First-principles data

With HSE06, we obtain for NaBiW2O8 (space group C2/m) an average nearest-neighbor distance around Na (CN = 2) of 2.318 angstrom.